Calculated properties

When the orthorhombic dimolybdenum carbide(001) surface (10.4 Å film) is calculated with PET-OMat-S (machine-learned potential), the surface energy per unit area is 2.92 J/m2.
We ran CHGNet 0.3.0 (machine-learned potential) on the NiFe(001) surface (space group Cccm, no. 66) (6.2 Å film) and found that its surface energy per unit area is 1.63 J/m2.
We ran GGA-PBEsol on the alpha-lithium gallate(11-20) surface (space group R-3m, no. 166) (4.4 Å film) and found that its surface energy per unit area is 1.72 J/m2.
We ran PET-OMat-S (machine-learned potential) on the (010) surface of CrB4 (space group Pnnm) (10.9 Å film) and found that its surface energy per unit area is 4.04 J/m2.
We ran PBE+rVV10L on the (001) surface of MoPt (space group Pmma) (19.7 Å film) (remark: doubtful: it includes the strain energy of another functional's geometry) and found that its surface energy per unit area is 2.56 J/m2.
We ran DFT-LDA on the CdPdO2(110) surface (space group Pmna, no. 53) (5.3 Å film) (remark: doubtful: it includes the strain energy of another functional's geometry) and found that its surface energy per unit area is 1.27 J/m2.
We ran WC on the (001) surface of rock-salt KCl (space group Fm-3m) (18.7 Å film) (remark: doubtful: it includes the strain energy of another functional's geometry) and found that its surface energy per unit area is 0.11 J/m2. When it is measured, the surface energy is 0.11 J/m² ((001) face, extrapolated to 0 K, cleavage or contact angle).
When the HgAs2O6(11-20) surface (space group P-31m, no. 162) (9.9 Å film) is calculated with MACE-MPA-0 (machine-learned potential), the surface energy per unit area is 0.40 J/m2.
We ran GGA-PBE on the rock salt magnesium oxide(110) surface (10.5 Å film) and found that its surface energy per unit area is 2.14 J/m2. As measured, MgO (Fm-3m) has a mean surface energy of 1 J/m² (298 K).
We ran PET-OMAD-S (machine-learned potential) on the ordered Cd0.5Zn0.5S(11-20) surface (space group R3m, no. 160) (9.8 Å film) and found that its surface energy per unit area is 0.36 J/m2.
When the rock salt cadmium oxide(001) surface (16.5 Å film) is calculated with GGA-PBE (remark: doubtful: it includes the strain energy of another functional's geometry), the surface energy per unit area is 0.45 J/m2. Measurements on CdO (Fm-3m) find a mean surface energy of 0.5 J/m² (rough surface enthalpy from heat of dissolution of powder, heat of solution calorimetry).
When the (001) surface of Co2NiSi6 (space group Immm) (16.8 Å film) is calculated with DFT-LDA, the surface energy per unit area is 2.05 J/m2.
When the Al3P2As(100) surface (space group I-4m2, no. 119) (7.9 Å film) is calculated with GGA-PBE, the surface energy per unit area is 0.82 J/m2.
We ran PET-OMAD-S (machine-learned potential) on the ordered PtGe0.5Si0.5(010) surface (space group Pmc21, no. 26) (18.3 Å film) and found that its surface energy per unit area is 1.87 J/m2.
When the TiGeSi(001) surface (space group C2/c, no. 15) (8.6 Å film) is calculated with GGA-PBEsol, the surface energy per unit area is 1.92 J/m2.
When the (11-20) surface of In2AsSb (space group P3m1) (6.7 Å film) is calculated with r2SCAN meta-GGA, the surface energy per unit area is 0.44 J/m2.